First-principles data

Cu2InAlTe4 (I-4); HSE06 hybrid DFT; computed electronic band gap 1.54 eV
Hf2AlN MAX phase (P63/mmc); DFT-LDA; computed electronic band gap 0.00 eV
Sr3SmRhO6 (R-3c); DD-r2SCANH (remark: 4f levels left out); computed electronic band gap 4.75 eV
AgSbTeO2F6 (P2_1/c); HSE06 hybrid DFT; computed electronic band gap 3.89 eV
LiGeTaO5 (C2/c); HSE06 hybrid DFT; computed electronic band gap 5.50 eV
Ba4Au7ScF32 (P1); DD-r2SCANH with spin-orbit coupling; computed electronic band gap 7.11 eV
La4Ir (I41/amd); r2SCAN meta-GGA; computed electronic band gap 0.00 eV
Ti6IrZn (Pm-3); r2SCAN meta-GGA; computed electronic band gap 0.00 eV